Simulation summary

* the reaction HCHO* → CH2* + O* on Ru(0001) precovered with 1.9 (MeCp) per nm², 1.59 nm² cell: RPBE//rev-vdW-DF2 forward barrier E_a,fwd, referenced to the adsorbed reactant 0.80 eV, activation energy of the reverse reaction from the separately adsorbed products 1.73 eV
* surface step Al(N(CH₃)₂)2(a) → Al(N(CH₃)₂)(a) + N(CH₃)₂(a) over the Al-terminated (100) surface of NiAl: RPBE//rev-vdW-DF2 forward barrier E_a,fwd, referenced to the adsorbed reactant 0.95 eV
* elementary step HCOOH* → COOH* + H* on Rh(211) precovered with 1.7 cyclopentadienyl groups per nm², periodic surface cell of 1.78 square nanometres: optB88-vdW//rev-vdW-DF2 (remark: the same calculation in rev-vdW-DF2 missed its lab check on clean surfaces' barriers; the barrier may be too high, as the path starts above the reactants' lowest state; the layer rearranges into a higher form than its reference, and a lower one may exist; the search may have missed a lower arrangement of the layer; the saddle is mainly another motion than the bond's breaking) forward barrier E_a,fwd, referenced to the adsorbed reactant 0.52 eV, activation energy of the reverse reaction from the separately adsorbed products 1.17 eV
* SiH₃Cl(ads) → SiH₂Cl(ads) + H(ads) on TiSi₂(111) (C54 phase, Si termination, Br precoverage 8.8 nm⁻²), periodic surface cell of 1.36 square nanometres: rev-vdW-DF2 (remark: this method missed its lab check on clean surfaces' barriers; the surface itself rearranges; the layer rearranges into a lower form than its reference; the layer has a lower arrangement that the search missed; the barrier may be too high, as the path starts above the reactants' lowest state; counts from the reactant's rearranged layer; the top may be too high, as its layer is in a higher form than the reactant's; the search may have missed a lower arrangement of the layer; may include a further rebuilding of the surface; the layer is metastable) forward barrier E_a,fwd, referenced to the adsorbed reactant 1.85 eV
* elementary step CO₂* → CO* + O* on CO-precovered Ir(211) (7.3 CO/nm²), periodic surface cell of 1.09 square nanometres: rev-vdW-DF2 (remark: this method missed its lab check on clean surfaces' barriers; the layer rearranges into a lower form than its reference; the layer has a lower arrangement that the search missed; the barrier may be too high, as the path starts above the reactants' lowest state; counts from the reactant's rearranged layer) forward barrier E_a,fwd, referenced to the adsorbed reactant 0.90 eV
* surface step SiI₂N(C(CH₃)(NCH₃))(CH₃)* → Me-amd* + SiI₂* on the Ni/Si-terminated NiSi(010) surface (axes b < a < c), Me-amd: N,N'-dimethylacetamidinate: rev-vdW-DF2 (remark: this method missed its lab check) forward barrier E_a,fwd, referenced to the adsorbed reactant 1.03 eV
* reaction Al(N(CH3)2)(Me-amd)* → Al(N(CH3)2)* + Me-amd* on Al/Cu-terminated θ-CuAl2(101), Me-amd: N,N'-dimethylacetamidinate: r2SCAN+rVV10//rev-vdW-DF2 (remark: the same calculation in rev-vdW-DF2 missed its lab check; the saddle has no imaginary mode on a rigid slab) forward barrier E_a,fwd, referenced to the adsorbed reactant 1.23 eV